Simulation summary

FeUSe3(010) surface in #63, top layer half a layer of Fe, then Se by DFT (r2SCAN) → specific surface energy 0.42 J/m^2